Simulation summary

We ran r2SCAN+rVV10 on manganese silicon telluride in P-31c and found that its effective density of valence states at 300 K is 1.1e+19 per cm³, its distance to the next valence band of its spin is 0.00 eV and its distance to the valence top of the other spin is 0.59 eV.